Task: estimate the PBEsol ΔSCF on r2SCAN+rVV10 geometries result for a surface Cu atom (bonded to O; 1.2 Å below the adsorbate-free surface's top heavy atom) beside reacted AlMe2(OiPr) (split into C4H10AlO (on Cu and O) and CH3 (on O)) on Cu<sub>2</sub>O(111) (clean surface) (surface concentration Γ = 0.81 nm⁻²) (remark: its lab check passed, but had no case like this; another termination may be more stable; the surface is metastable, as it has a lower form; includes a rearrangement of the slab; its calibration, in a metal, may not carry over; other products may be lower; less sure for a transition metal in a compound).
Answer: core-level Cu 2p3/2 binding energy (from the vacuum level of the adsorbate-free surface, calibrated to one measured line) 937.44 eV